Computed values

At the r2SCAN+rVV10 level, TlBi(IO₃)₄ [No. 9] shows a heat of formation of -0.6 eV per atom.
According to r2SCAN meta-GGA, HfZrS [No. 164] has a heat of formation of -1.2 eV per atom.
At the r2SCAN meta-GGA level, NaBaAlF₆ [No. 216] shows a heat of formation of -3.8 eV per atom.
According to r2SCAN meta-GGA, MoOsB4 [Pmma] has a heat of formation of -0.4 eV per atom.
At the r2SCAN meta-GGA level, RaAcPt₂ [No. 11] shows a heat of formation of -1.0 eV per atom.
According to r2SCAN meta-GGA, Rh3Sn [Pm-3m] has a heat of formation of -0.2 eV per atom.
According to GGA-PBEsol, Li₃CaCu₂ [No. 191] has a heat of formation of 0.0 eV per atom.
At the r2SCAN meta-GGA level, CoPdBe₂ [No. 123] shows a heat of formation of -0.4 eV per atom.
According to r2SCAN+rVV10, Ga₄P₄Se₃S₁₃ [No. 1] has a heat of formation of -0.5 eV per atom.
At the GGA-PBEsol level, InHfS₂ [No. 166] shows a heat of formation of -1.1 eV per atom.
At the r2SCAN+rVV10 level, ThZrSb [I4/mmm] shows a heat of formation of -0.8 eV per atom.
At the r2SCAN meta-GGA level, Nb₂RuB₂ [No. 127] shows a heat of formation of -0.7 eV per atom.
According to GGA-PBEsol, CsCo₄P₃ [No. 99] has a heat of formation of -0.6 eV per atom.
At the r2SCAN meta-GGA level, CaMn2Bi2 [P21/m] shows a heat of formation of -0.4 eV per atom.
At the r2SCAN+rVV10 level, LiYSe₂ [No. 166] shows a heat of formation of -2.0 eV per atom.
At the r2SCAN meta-GGA level, CsCu₃Te₂ [No. 12] shows a heat of formation of -0.4 eV per atom.
According to r2SCAN meta-GGA, BaGaH₅ [No. 176] has a heat of formation of -0.3 eV per atom.
At the r2SCAN meta-GGA level, Li₅MgSiP [No. 187] shows a heat of formation of -0.5 eV per atom.
According to r2SCAN+rVV10, K2Sr2Pd [P-3m1] has a heat of formation of -0.2 eV per atom.
At the r2SCAN+rVV10 level, TlAgI₂ [No. 140] shows a heat of formation of -0.5 eV per atom.
At the r2SCAN+rVV10 level, Hf₅N₄Se₄ [No. 10] shows a heat of formation of -1.8 eV per atom.
According to r2SCAN+rVV10, Cs₆OS₂ [No. 87] has a heat of formation of -1.2 eV per atom.
At the r2SCAN meta-GGA level, Ba₃SnS₄ [No. 160] shows a heat of formation of -2.0 eV per atom.
According to r2SCAN meta-GGA, ThRhP [I41md] has a heat of formation of -1.4 eV per atom.
At the r2SCAN+rVV10 level, Cd2PCl [I-42d] shows a heat of formation of -0.6 eV per atom.
According to r2SCAN+rVV10, ZrGeTe₃Se [No. 62] has a heat of formation of -0.7 eV per atom.
At the r2SCAN+rVV10 level, Lu(SeO₃)F [No. 11] shows a heat of formation of -2.6 eV per atom.
At the r2SCAN+rVV10 level, KHfS₂ [No. 166] shows a heat of formation of -1.7 eV per atom.
According to r2SCAN+rVV10, Na₃Br [No. 129] has a heat of formation of -0.8 eV per atom.
At the r2SCAN+rVV10 level, HfSeI2 [Pnma] shows a heat of formation of -1.2 eV per atom.
According to r2SCAN+rVV10, K₂NaAlAs₂ [No. 72] has a heat of formation of -0.7 eV per atom.
At the r2SCAN meta-GGA level, HgMnS₂ [No. 115] shows a heat of formation of -0.7 eV per atom.